{"formula": "β-Si3N4(0001) with 6.0 Cl and 6.0 NH per nm²", "case": "etch step (*N)2SiCl2 + HCl(g) → (*N)SiCl3 + *NH (HCl breaking the Si-N back bond; once the site has reacted with 1 HCl; the site also has a dative bond to *NH2), 1.50 nm² cell", "xc": "r2SCAN+rVV10", "remark": "other bonds change too; the saddle covers only a later part of the step", "Si-Cl distance at the transition state (a bond that the reaction forms) [Å]": 2.50, "N-H distance at the transition state (a bond that the reaction forms) [Å]": 1.79, "Cl-H distance at the transition state (a bond that the reaction breaks) [Å]": 1.35, "Si-N distance at the transition state (a bond that the reaction breaks) [Å]": 2.03, "lower bound on the transition state's imaginary frequency [cm-1]": 262}